Calculations on the reaction TiBr4 → TiBr3* + Br* at a full inhibitor layer of aniline (bound by aniline → C6H6N* + ½ H2; 1.9 per nm²), less one molecule per cell, on clean ruthenium (0001) surface (1.57 nm² surface unit cell, gas-phase pressure of 10 Pa) with transition-state theory on optB88-vdW//r2SCAN+rVV10 (remark: not checked against measurements; from a constrained structure, not a true saddle; with estimated vibrations) yield a base-10 logarithm of the reactive sticking coefficient, 400 °C of 0.0. With transition-state theory on optB88-vdW//r2SCAN+rVV10, we obtain for HfCl4 adsorbed on Si(110) at 1 ML H coverage (one H on every top-layer Si) (1.25 nm² surface unit cell, gas-phase pressure of 10 Pa) (remark: not checked against measurements) a log10 of the equilibrium fractional coverage by the intact molecule at 250 °C, ignoring reactions of -8.3. With transition-state theory on rev-vdW-DF2//r2SCAN+rVV10, we obtain for the reaction [C2H3O2]* + HfCl4 → Cl* + [C2H3O2]HfCl3* at a full inhibitor layer of acetic acid (bound by AcOH + OH* → C2H3O2* + H2O; 4.5 per nm²), less one molecule per cell, on hydroxylated monoclinic ZrO$_{2}$(-111) with 4.5 bridging OH nm⁻² (1.33 nm² surface unit cell, gas-phase pressure of 10 Pa) (remark: not checked against measurements; a higher saddle may lie on the way; an unconfirmed saddle; in the adsorbed product the ligand only bridges to the surface; the product can fall back, so it assumes a further step that takes 1 s; with estimated vibrations) a lg(r$_{net}$ / s⁻¹) per site, competing pathways excluded, T = 150 °C of 2.9, a lg(r$_{net}$ / s⁻¹) per site, competing pathways excluded, T = 250 °C of 2.4 and a lg(r$_{net}$ / s⁻¹) per site, competing pathways excluded, T = 350 °C of 1.9. Calculations on Mo(CO)6 adsorbed on a full inhibitor layer of octylphosphonic acid (bound by OctPO3H2 → OctPO3H2*; 4.5 per nm²) on amorphous Al$_{2}$O$_{3}$ with 7.2 OH/nm² (cell footprint 1.11 nm²) with transition-state theory on rev-vdW-DF2//r2SCAN+rVV10 (remark: not checked against measurements; one patch of a glass that a learned potential made; the reference layer relaxed to a lower form; the slab has a lower form; with estimated vibrations) yield a log10 k$_{des}$ (k$_{des}$ in s⁻¹) for desorption of the intact molecule at 150 °C of 12.6. With transition-state theory on optB88-vdW//r2SCAN+rVV10, we obtain for the reaction C2H5O* → C2H5* + O* at a full inhibitor layer of ethanol (bound by EtOH → C2H5O* + ½ H2; 6.7 per nm²) on clean TiN (100) facet (cell footprint 1.78 nm²) (remark: r2SCAN+rVV10 missed its lab check on layers' densities and losses; with estimated vibrations) an Arrhenius activation energy of the forward reaction at 250 °C of 1.84 eV, a log10 of the forward reaction rate constant in s⁻¹, T = 250 °C of -3.9 and a log10 of the gross forward rate per site in s⁻¹ at 250 °C, not corrected for the reverse reaction of -3.9. With optB88-vdW//r2SCAN+rVV10, we obtain for the reaction Ru(cymene)(chd) → Ru(cymene)* + chd (Ru(cymene)(chd) = (1,3-cyclohexadiene)(p-cymene)ruthenium) on native oxide of molybdenum, modeled as amorphous MoO$_{3}$ with 4.1 OH per nm² (cell footprint 1.46 nm²) (remark: not checked against measurements; one patch of a glass that a learned potential made) an energy of the separated products relative to the separated reactants of -0.86 eV. With transition-state theory on HSE06-D3(BJ)//r2SCAN+rVV10, we obtain for the reaction [C6H6N]* + HfCl4 → Cl* + [C6H6N]HfCl3 at a full inhibitor layer of aniline (bound by aniline + OH* → C6H6N* + H2O; 4.6 per nm²), less one molecule per cell, on (-111) facet of monoclinic HfO$_{2}$ bearing 2.3 terminal and 2.3 bridging hydroxyl (OH) groups per square nanometer (1.31 nm² surface unit cell, gas-phase pressure of 10 Pa) (remark: not checked against measurements; with estimated vibrations) an E$_{a}$ for desorption of the gaseous product (Arrhenius, 250 °C) of 1.35 eV and a lg(k$_{des}$/s⁻¹) for gaseous product desorption, T = 250 °C of 6.9. With RPBE//r2SCAN+rVV10, we obtain for Mo(C6H6)2 adsorbed on bare Cu(111) (0.88 nm² cell) (remark: not checked against measurements; a structure isn't fully relaxed) a ΔE$_{ads}$ for the molecularly adsorbed state (negative = stable) of -0.06 eV. With HSE06-D3(BJ)//r2SCAN+rVV10, we obtain for the reaction O-[C3H9Si]* + MoCl5 → O-MoCl4* + [C3H9Si]Cl at a full inhibitor layer of (dimethylamino)trimethylsilane (bound by SiMe3(NMe2) + H* → SiC3H9* + C2H7N; 3.3 per nm²), less one molecule per cell, on Si0.5Ge0.5(100), with OH on each dimer's Si and H on its Ge, on alternate sides of the row (1.22 nm² cell) (remark: not checked against measurements; one random arrangement of the alloy) an energy of the adsorbed products relative to the separated reactants of 0.22 eV and an energy of the separated products relative to the separated reactants of -0.56 eV. Calculations on the reaction O-H* + Hf(MeCp)2Me(OMe) → O-Hf(MeCp)2Me* + MeOH (Hf(MeCp)2Me(OMe) = methoxo(methyl)bis(methylcyclopentadienyl)hafnium) on dried amorphous SiO2, with strained, exposed Si and 1.4 free OH per nm² (1.45 nm² cell, gas at 10 Pa) with transition-state theory on optB88-vdW//r2SCAN+rVV10 (remark: r2SCAN+rVV10 missed its lab check on sticking probabilities; one patch of a glass that a learned potential made; the slab has a lower form; with estimated vibrations) yield a log10(k/s⁻¹) from the adsorbed state at 250 °C of 0.5. Calculations on tricarbonyl(trimethylenemethane)ruthenium adsorbed on a full inhibitor layer of butanethiol (bound by BuSH → C4H9S* + ½ H2; 5.0 per nm²) on Mo(110), with half a layer of O in threefold hollows (2×1) (1.82 nm² cell) with r2SCAN+rVV10 yield a shortest carbon–hydrogen distance, from the molecule to an inhibitor of 2.54 Å, a Ru height of the precursor above the pristine layer's top heavy atom of 1.9 Å and a net Bader charge of the adsorbed molecule of 0.00 e. With rev-vdW-DF2//r2SCAN+rVV10, we obtain for the reaction RuCp2 → Ru(C5H5)* + C5H5* (RuCp2 = bis(cyclopentadienyl)ruthenium) on disordered RuO$_{2}$ on Ru(0001) with an OH density of 3.8 nm⁻² (ruthenium native-oxide model) (cell footprint 1.57 nm²) (remark: not checked against measurements; its electronic state is in doubt; one patch of a glass that a learned potential made) an annealed-surface reaction energy, separated reactants to adsorbed products of -0.35 eV. With rev-vdW-DF2//r2SCAN+rVV10, we obtain for the reaction HfCp(NMe2)3 → C11H22HfN3* + H* (by C-H scission, on the surface's metal atoms; HfCp(NMe2)3 = (cyclopentadienyl)tris(dimethylamido)hafnium) on clean c-TaN(100), distorted (cell footprint 1.54 nm²) (remark: r2SCAN+rVV10 missed its lab check on barriers; a structure isn't fully relaxed; its electronic state is in doubt; the ideal slab's distortion is peculiar to this cell) an E$_{TS}$ relative to the separated reactants of -1.79 eV. Calculations on the reaction Ru(tmm)(CO)3 → Ru(tmm)(CO)2* + CO (Ru(tmm)(CO)3 = tricarbonyl(trimethylenemethane)ruthenium) at a full inhibitor layer of aniline (bound by aniline + OH* → C6H6N* + H2O; 3.6 per nm²) on w-CoO(0001) with a bridging OH density of 5.7 × 10¹⁴ cm⁻² (Co native oxide model) (cell footprint 1.40 nm²) with rev-vdW-DF2//r2SCAN+rVV10 (remark: not checked against measurements; this method nearly closes the oxide's gap) yield an energy of the adsorbed products relative to the separated reactants of 1.91 eV and an energy of the separated products relative to the separated reactants of 1.82 eV. Calculations on H2 adsorbed on amorphous WO3 with 4.1 OH per nm² (a model of tungsten's native oxide), carrying the product of O-H* + RuCp2 → O-Ru(C5H5)* + CpH (cell footprint 1.46 nm²) with optB88-vdW//r2SCAN+rVV10 (remark: not checked against measurements; one patch of a glass that a learned potential made; the precursor's own reaction is doubtful) yield a ΔE$_{ads}$ for the molecularly adsorbed state (negative = stable) of -0.11 eV. Calculations on the reaction [C4H9S]* + MoO2Cl2 → Cl* + [C4H9S]MoO2Cl at a full inhibitor layer of butanethiol (bound by BuSH → C4H9S* + H*; 4.4 per nm²), less one molecule per cell, on clean NiSi(010) (Pnma setting, b the shortest axis) (1.13 nm² surface unit cell, gas-phase pressure of 10 Pa) with transition-state theory on optB88-vdW//r2SCAN+rVV10 (remark: not checked against measurements; the reference layer relaxed to a lower form; the slab has a lower form; with estimated vibrations) yield a base-10 logarithm of the reactive sticking coefficient, 400 °C of -1.7.